amorphous InZnO_x (In/Zn = 5/1), O atom (bonded to 4 In; 3.49 Å from the defect) at interstitial H (charge +1; as a hydroxyl; nearest metals Zn at 2.5 Å, Zn at 2.5 Å, In at 2.7 Å, In at 2.7 Å and In at 2.8 Å)
functional: HSE06 on r2SCAN geometries
remark: such values missed their lab check; a learned potential made the glass
nuclear quadrupole coupling constant C_Q of ¹⁷O: 2.25 MHz

amorphous InZnO_x (In/Zn = 1/3), O atom (bonded to 2 In and 2 Zn at 1.93 to 2.55 Å), quenched, defect-free, sample ID 7
functional: LAK on r2SCAN geometries
remark: such values missed their lab check; a learned potential made the glass
nuclear quadrupole coupling constant C_Q of ¹⁷O: -2.27 MHz

acid dissociation [Ba(NO$_{3}$)(H$_{2}$O)$_{8}$]⁺ ⇌ [Ba(NO$_{3}$)(OH)(H$_{2}$O)$_{7}$] + H⁺ in water, ligand, in any protonation state: nitrate
functional: r2SCAN-D4/SMD//B3LYP-D4 with no outer waters and a literature proton hydration energy
remark: the same calculation in ωB97M-V/SMD missed its lab check; the method's mean absolute error on like measurements is 4.0 log units
acid ionization constant (pK_a) at 25 °C: 16.7

hexagonal GaN (P6$_{3}$mc, No. 186), Be_i at the threading screw dislocation (b = c), b = [0001], u = [0001], lowest-energy core of those found, linear defect density 1/(10.4 Å)
functional: HSE06 on r2SCAN geometries
remark: not checked against measurements
ground-state charge of the core-segregated defect with E$_{F}$ at the middle of the band gap: 0.00 e
lowest-formation-energy charge state in the bulk crystal, E$_{F}$ at midgap: 2 e
ε(+2/0) − E$_{VBM}$,bulk at the core: 1.49 eV